First-principles data

Task: estimate the LDA result for Pt (space group Fm-3m).
Answer: bulk modulus 313 GPa
In experiments on it, the bulk modulus is 278.3 GPa (298 K, isothermal).